Computed values

Q: What does r2SCAN give for AgScHfS4 in Imma (at 300 K)?
A: The a-axis phonon thermal conductivity κ$_{ph}$ is 2.9 W m-1 K-1, the lattice contribution to the b-axis thermal conductivity is 2.6 W m-1 K-1 and the phonon thermal conductivity parallel to c is 2.3 W m-1 K-1.

Task: estimate the r²SCAN+rVV10 result for TlRe3Se4Cl2 in P-1 (at 600 K).
Answer: a-axis phonon thermal conductivity κ$_{ph}$ 0.46 W m-1 K-1, lattice contribution to the b-axis thermal conductivity 0.26 W m-1 K-1 and phonon thermal conductivity parallel to c 0.28 W m-1 K-1

Q: What does r²SCAN+rVV10 give for AuSeO3 in P-1 (at 600 K)?
A: The lattice thermal conductivity is 1.7 W m-1 K-1, the monoisotopic lattice thermal conductivity is 1.7 W m-1 K-1, the phonon thermal conductivity for a grain size of 100 nm is 1.5 W m-1 K-1, the phonon thermal diffusivity D$_{ph}$ is 0.68 mm²/s, the isochoric heat capacity Cv is 2.51 MJ/(m³ K) and the heat-capacity-weighted mean anharmonic linewidth relative to frequency (%) is 5.0.

Q: What does r2SCAN give for Sc$_3$LaS$_6$ in P2$_1$/m, #11 (temperature: 600 K)?
A: The a-axis phonon thermal conductivity κ$_{ph}$ is 1.1 W m-1 K-1, the lattice contribution to the b-axis thermal conductivity is 2.3 W m-1 K-1 and the phonon thermal conductivity parallel to c is 1.6 W m-1 K-1.

Task: estimate the r²SCAN+U result for distorted infinite-layer FeCaO$_2$ (temperature: 600 K).
Answer: lattice thermal conductivity 4.3 W m-1 K-1, monoisotopic lattice thermal conductivity 4.3 W m-1 K-1, phonon thermal conductivity for a grain size of 100 nm 3.6 W m-1 K-1, phonon thermal diffusivity D$_{ph}$ 1.4 mm²/s, isochoric heat capacity Cv 3.08 MJ/(m³ K) and heat-capacity-weighted mean anharmonic linewidth relative to frequency (%) 5.9

Task: estimate the r²SCAN+rVV10 result for TaOBr$_3$ in C2/m, #12 (temperature: 600 K).
Answer: lattice contribution to the b-axis thermal conductivity 4.1 W m-1 K-1

Task: estimate the r²SCAN+rVV10 result for 2H-MoSeS in P63mc (at 600 K).
Answer: lattice thermal conductivity 23 W m-1 K-1, monoisotopic lattice thermal conductivity 24 W m-1 K-1, phonon thermal conductivity for a grain size of 100 nm 13 W m-1 K-1, phonon thermal diffusivity D$_{ph}$ 11 mm²/s, isochoric heat capacity Cv 2.08 MJ/(m³ K) and heat-capacity-weighted mean anharmonic linewidth relative to frequency (%) 0.54

Task: estimate the r2SCAN result for BeSrF$_4$ in P2$_1$/c, #14 (temperature: 300 K).
Answer: lattice thermal conductivity 1.2 W m-1 K-1, monoisotopic lattice thermal conductivity 1.2 W m-1 K-1, phonon thermal conductivity for a grain size of 100 nm 1.2 W m-1 K-1, phonon thermal diffusivity D$_{ph}$ 0.48 mm²/s, isochoric heat capacity Cv 2.61 MJ/(m³ K) and heat-capacity-weighted mean anharmonic linewidth relative to frequency (%) 5.8

Task: estimate the r²SCAN+rVV10 result for PtRb$_2$As$_2$ in Cmcm, #63 (temperature: 300 K).
Answer: a-axis phonon thermal conductivity κ$_{ph}$ 0.53 W m-1 K-1, lattice contribution to the b-axis thermal conductivity 0.52 W m-1 K-1 and phonon thermal conductivity parallel to c 0.77 W m-1 K-1

Q: What does r2SCAN give for GaCrS3 in Pnma (at 600 K)?
A: The lattice thermal conductivity is 8.1 W m-1 K-1, the monoisotopic lattice thermal conductivity is 8.1 W m-1 K-1, the phonon thermal conductivity for a grain size of 100 nm is 4.8 W m-1 K-1, the phonon thermal diffusivity D$_{ph}$ is 4.2 mm²/s, the isochoric heat capacity Cv is 1.92 MJ/(m³ K) and the heat-capacity-weighted mean anharmonic linewidth relative to frequency (%) is 1.3.

Task: estimate the r²SCAN+rVV10 result for CuAsO4 in C2/m (at 600 K).
Answer: a-axis phonon thermal conductivity κ$_{ph}$ 5.0 W m-1 K-1, lattice contribution to the b-axis thermal conductivity 43 W m-1 K-1 and phonon thermal conductivity parallel to c 14 W m-1 K-1

Task: estimate the r2SCAN result for Au$_2$BaP$_4$ in Fddd, #70 (temperature: 300 K).
Answer: a-axis phonon thermal conductivity κ$_{ph}$ 4.2 W m-1 K-1, lattice contribution to the b-axis thermal conductivity 4.3 W m-1 K-1 and phonon thermal conductivity parallel to c 0.69 W m-1 K-1

Q: What does r2SCAN give for TiNa$_2$O$_3$ in C2/c, #15 (temperature: 600 K)?
A: The lattice thermal conductivity is 3.9 W m-1 K-1, the monoisotopic lattice thermal conductivity is 3.9 W m-1 K-1, the phonon thermal conductivity for a grain size of 100 nm is 3.3 W m-1 K-1, the phonon thermal diffusivity D$_{ph}$ is 1.3 mm²/s, the isochoric heat capacity Cv is 2.91 MJ/(m³ K) and the heat-capacity-weighted mean anharmonic linewidth relative to frequency (%) is 5.0.

Task: estimate the r²SCAN+rVV10 result for MnSrBaSe$_3$ in Pnma, #62 (temperature: 600 K).
Answer: lattice thermal conductivity 0.80 W m-1 K-1, monoisotopic lattice thermal conductivity 0.81 W m-1 K-1, phonon thermal conductivity for a grain size of 100 nm 0.73 W m-1 K-1, phonon thermal diffusivity D$_{ph}$ 0.55 mm²/s, isochoric heat capacity Cv 1.45 MJ/(m³ K) and heat-capacity-weighted mean anharmonic linewidth relative to frequency (%) 3.9

Q: What does r2SCAN give for Mo$_2$InLiO$_8$ in C2/c, #15 (temperature: 600 K)?
A: The a-axis phonon thermal conductivity κ$_{ph}$ is 2.0 W m-1 K-1, the lattice contribution to the b-axis thermal conductivity is 1.9 W m-1 K-1 and the phonon thermal conductivity parallel to c is 2.6 W m-1 K-1.

Task: estimate the r2SCAN result for LaPaN2Te in I4mm (at 600 K).
Answer: lattice thermal conductivity 3.8 W m-1 K-1, monoisotopic lattice thermal conductivity 3.8 W m-1 K-1, phonon thermal conductivity for a grain size of 100 nm 3.3 W m-1 K-1, phonon thermal diffusivity D$_{ph}$ 2.0 mm²/s, isochoric heat capacity Cv 1.87 MJ/(m³ K) and heat-capacity-weighted mean anharmonic linewidth relative to frequency (%) 3.0

Q: What does r2SCAN give for Tb2CuGe4O12 in P-1 (at T = 300 K)?
A: The a-axis phonon thermal conductivity κ$_{ph}$ is 3.8 W m-1 K-1, the lattice contribution to the b-axis thermal conductivity is 4.1 W m-1 K-1 and the phonon thermal conductivity parallel to c is 3.8 W m-1 K-1.

Task: estimate the r2SCAN result for Tm$_2$Si$_2$O$_7$ in C2/m, #12 (temperature: 600 K).
Answer: a-axis phonon thermal conductivity κ$_{ph}$ 5.3 W m-1 K-1, lattice contribution to the b-axis thermal conductivity 3.2 W m-1 K-1 and phonon thermal conductivity parallel to c 4.2 W m-1 K-1

Q: What does r²SCAN+rVV10 give for Sr6TeSe2S3 in C2/m (at 300 K)?
A: The lattice thermal conductivity is 5.0 W m-1 K-1, the monoisotopic lattice thermal conductivity is 5.1 W m-1 K-1, the phonon thermal conductivity for a grain size of 100 nm is 3.0 W m-1 K-1, the phonon thermal diffusivity D$_{ph}$ is 3.8 mm²/s, the isochoric heat capacity Cv is 1.33 MJ/(m³ K) and the heat-capacity-weighted mean anharmonic linewidth relative to frequency (%) is 1.2.

Q: What does r2SCAN give for CuYS$_2$ in P2$_1$2$_1$2$_1$, #19 (temperature: 300 K)?
A: The lattice thermal conductivity is 1.1 W m-1 K-1, the monoisotopic lattice thermal conductivity is 1.1 W m-1 K-1, the phonon thermal conductivity for a grain size of 100 nm is 0.89 W m-1 K-1, the phonon thermal diffusivity D$_{ph}$ is 0.56 mm²/s, the isochoric heat capacity Cv is 1.92 MJ/(m³ K) and the heat-capacity-weighted mean anharmonic linewidth relative to frequency (%) is 6.7.

Q: What does r2SCAN give for BaAs$_2$O$_6$ in P6$_3$/mcm, #193 (temperature: 600 K)?
A: The a-axis phonon thermal conductivity κ$_{ph}$ is 7.7 W m-1 K-1, the lattice contribution to the b-axis thermal conductivity is 7.7 W m-1 K-1 and the phonon thermal conductivity parallel to c is 3.2 W m-1 K-1.

Task: estimate the r2SCAN result for NaErPO$_4$F in C2/m, #12 (temperature: 300 K).
Answer: a-axis phonon thermal conductivity κ$_{ph}$ 2.1 W m-1 K-1, lattice contribution to the b-axis thermal conductivity 2.0 W m-1 K-1 and phonon thermal conductivity parallel to c 1.9 W m-1 K-1

Task: estimate the r²SCAN+U result for VCoO$_4$ in Cmcm, #63 (temperature: 600 K).
Answer: lattice thermal conductivity 15 W m-1 K-1, monoisotopic lattice thermal conductivity 15 W m-1 K-1, phonon thermal conductivity for a grain size of 100 nm 10 W m-1 K-1, phonon thermal diffusivity D$_{ph}$ 4.5 mm²/s, isochoric heat capacity Cv 3.47 MJ/(m³ K) and heat-capacity-weighted mean anharmonic linewidth relative to frequency (%) 1.9

Task: estimate the r2SCAN result for Na2PtS2 in Cmc21 (at 300 K).
Answer: lattice thermal conductivity 2.9 W m-1 K-1, monoisotopic lattice thermal conductivity 2.9 W m-1 K-1, phonon thermal conductivity for a grain size of 100 nm 2.3 W m-1 K-1, phonon thermal diffusivity D$_{ph}$ 1.5 mm²/s, isochoric heat capacity Cv 1.91 MJ/(m³ K) and heat-capacity-weighted mean anharmonic linewidth relative to frequency (%) 3.4